According to HSE06+D3(BJ), tetragonal Nb₂S [P4/nmm] (under uniaxial strain of +2% in the [110] direction) (remark: without LO-TO splitting) has a highest phonon wavenumber at q = 0 (without LO–TO splitting) of 344 1/cm. At the r2SCAN meta-GGA level, tetragonal Cd₂SnGeP₄ [I4̄] (remark: without LO-TO splitting) shows a highest phonon wavenumber at q = 0 (without LO–TO splitting) of 366 1/cm. At the PET-OMAD-S+D3(BJ) (machine-learned potential) level, orthorhombic BaCaZnBi₂ [Cmc2₁] (+1.5% (001) biaxial strain, out-of-plane dimension fixed) (remark: without LO-TO splitting) shows a highest phonon wavenumber at q = 0 (without LO–TO splitting) of 225 1/cm. According to GGA-PBEsol, orthorhombic RbCuS [Cmcm] (remark: without LO-TO splitting) has a highest phonon wavenumber at q = 0 (without LO–TO splitting) of 426 1/cm. At the r2SCAN meta-GGA level, monoclinic Mg₂Cd₄S₃Se₃ [Cm] (remark: without LO-TO splitting) shows a highest phonon wavenumber at q = 0 (without LO–TO splitting) of 293 1/cm. According to SevenNet-l3i5 (machine-learned potential), rhombohedral Rb₂AuI [R3̄m] (remark: without LO-TO splitting) has a highest phonon wavenumber at q = 0 (without LO–TO splitting) of 79 1/cm. At the rVV10 level, InSbS3 [Cmc21] (+1.2% uniaxial strain along [010]) (remark: without LO-TO splitting) shows a highest phonon wavenumber at q = 0 (without LO–TO splitting) of 294 1/cm. According to DFT-LDA, GaAl3Sb3As [Pm] (remark: without LO-TO splitting) has a highest phonon wavenumber at q = 0 (without LO–TO splitting) of 352 1/cm. At the GGA-PBEsol level, Hf3Sn [Pm-3n] (remark: without LO-TO splitting) shows a highest phonon wavenumber at q = 0 (without LO–TO splitting) of 207 1/cm. According to HSE06 hybrid DFT, monoclinic Li₂In₂S₃Se [C2] (remark: without LO-TO splitting) has a highest phonon wavenumber at q = 0 (without LO–TO splitting) of 361 1/cm. At the r2SCAN meta-GGA level, tetragonal Ir₂Al₃ [I4/mmm] (remark: without LO-TO splitting) shows a highest phonon wavenumber at q = 0 (without LO–TO splitting) of 419 1/cm. At the GGA-PBEsol level, orthorhombic Rh₂CuIn₃ [Cmmm] (remark: without LO-TO splitting) shows a highest phonon wavenumber at q = 0 (without LO–TO splitting) of 201 1/cm. According to DFT-LDA, GaAl2SbAs2 [Imm2] (remark: without LO-TO splitting) has a highest phonon wavenumber at q = 0 (without LO–TO splitting) of 354 1/cm. At the r2SCAN+D3(BJ) level, orthorhombic WMoS₄ [Amm2] (remark: without LO-TO splitting) shows a highest phonon wavenumber at q = 0 (without LO–TO splitting) of 460 1/cm. According to GGA-PBEsol, RbAu2PSe4 [I222] (at 1.5 GPa) (remark: without LO-TO splitting) has a highest phonon wavenumber at q = 0 (without LO–TO splitting) of 415 1/cm. At the HISS level, hexagonal HfNbC₂ [P6̄m2] (remark: without LO-TO splitting) shows a highest phonon wavenumber at q = 0 (without LO–TO splitting) of 719 1/cm. According to GGA-PBEsol, monoclinic Cs₂SrGe₂Se₂S₂ [C2/m] (remark: without LO-TO splitting) has a highest phonon wavenumber at q = 0 (without LO–TO splitting) of 314 1/cm. At the r2SCAN+D3(BJ) level, rhombohedral antimony sulfide (Sb₂S₃) [R3̄m] (remark: without LO-TO splitting) shows a highest phonon wavenumber at q = 0 (without LO–TO splitting) of 293 1/cm. According to SOGGA, orthorhombic Ba₃MgO₄ [Cmmm] (remark: without LO-TO splitting) has a highest phonon wavenumber at q = 0 (without LO–TO splitting) of 454 1/cm. At the r2SCAN meta-GGA level, trigonal Cs₂AgRhH₆ [P3̄m1] (remark: without LO-TO splitting) shows a highest phonon wavenumber at q = 0 (without LO–TO splitting) of 1825 1/cm. At the r2SCAN meta-GGA level, Rb2AgAlBr6 [Fm-3m] (on the lattice of Rb2AgAlCl6) (remark: without LO-TO splitting) shows a highest phonon wavenumber at q = 0 (without LO–TO splitting) of 347 1/cm. According to GGA-PBEsol, trigonal LaSc₂NO₂ [P3̄m1] (remark: without LO-TO splitting) has a highest phonon wavenumber at q = 0 (without LO–TO splitting) of 548 1/cm. At the GGA-PBEsol level, orthorhombic Zn₂Cd₂SeTe₃ [Amm2] (remark: without LO-TO splitting) shows a highest phonon wavenumber at q = 0 (without LO–TO splitting) of 186 1/cm. At the optPBE-vdW level, orthorhombic Al₄P₃As [Amm2] (remark: without LO-TO splitting) shows a highest phonon wavenumber at q = 0 (without LO–TO splitting) of 417 1/cm. At the PET-OMat-S (machine-learned potential) level, tetragonal WRh₄ [I4/m] (lattice parameters set to CrRh₄ values) (remark: without LO-TO splitting) shows a highest phonon wavenumber at q = 0 (without LO–TO splitting) of 237 1/cm. According to PET-OMAD-S (machine-learned potential), rhombohedral Ba₂AuCu [R3m] (remark: without LO-TO splitting) has a highest phonon wavenumber at q = 0 (without LO–TO splitting) of 144 1/cm. At the r2SCAN+D3(BJ) level, zinc-blende magnesium selenide [F4̄3m] (remark: without LO-TO splitting) shows a highest phonon wavenumber at q = 0 (without LO–TO splitting) of 280 1/cm. At the r2SCAN meta-GGA level, monoclinic Ta₂NbCN₂ [Pm] (sheared by +4.5% between the [100] and [010] axes) (remark: without LO-TO splitting) shows a highest phonon wavenumber at q = 0 (without LO–TO splitting) of 735 1/cm. At the PET-OMat-S (machine-learned potential) level, orthorhombic Ti₂Co₂Cu [Immm] (lattice parameters set to Ti₂Co₂Al values) (remark: without LO-TO splitting) shows a highest phonon wavenumber at q = 0 (without LO–TO splitting) of 300 1/cm. According to r2SCAN meta-GGA, monoclinic Ag₂Al₂STeSe₂ [C2] (+0.5% biaxial strain parallel to (001)) (remark: without LO-TO splitting) has a highest phonon wavenumber at q = 0 (without LO–TO splitting) of 408 1/cm. According to HSE06 hybrid DFT, trigonal TaNb₂Si₂C₅ [P3m1] (remark: without LO-TO splitting) has a highest phonon wavenumber at q = 0 (without LO–TO splitting) of 820 1/cm. At the GGA-PBEsol level, CaZn2SeO6 [R-3] (on the lattice of CaZn2TeO6) (remark: without LO-TO splitting) shows a highest phonon wavenumber at q = 0 (without LO–TO splitting) of 647 1/cm.